crystal; space group; system; theory; remark; result
La2CuSi; R3m; neutral Si interstitial, 32-atom cell; DFT-PBEsol; -; density of states within about 0.4 eV of the Fermi level 0.665 states/eV per atom
PdCoO2 delafossite; -; Rh on the Co site, 1-in-7 replacement; PBEsol+U; -; density of states within about 0.4 eV of the Fermi level 0.216 states/eV per atom
tetragonal La9ScSn2; P4/mmm; neutral H interstitial, 24-atom simulation cell; DFT (r2SCAN); -; density of states within about 0.4 eV of the Fermi level 1.192 states/eV per atom
HfZr7S4; C2/m; close pair; GFN1-xTB (tight binding); -; "density of states within about 0.4 eV of the Fermi level 4.124 states/eV per atom; interaction energy of the pair (negative for attraction) -1.408 eV"
tetragonal Fe6AlGe; P4/mmm; -; BEEF-vdW; -; "density of states within about 0.4 eV of the Fermi level 0.636 states/eV per atom; spin polarisation near the Fermi level -51.03 %; largest spin moment on one atom 2.340 μB"
Sr4ScTi3O12; Im-3m; neutral Sr-on-Ti antisite, 40-atom cell; DFT (r2SCAN); -; density of states within about 0.4 eV of the Fermi level 0.464 states/eV per atom
tetragonal Ni2AuGa; P4/mmm; -; HSE12; -; density of states within about 0.4 eV of the Fermi level 0.220 states/eV per atom
monoclinic MnFe3PdNi; Pm; Co on the Pd site, 1-in-6 replacement; DFT-PBEsol; doubtful; "density of states within about 0.4 eV of the Fermi level 1.056 states/eV per atom; spin polarisation near the Fermi level -7.84 %"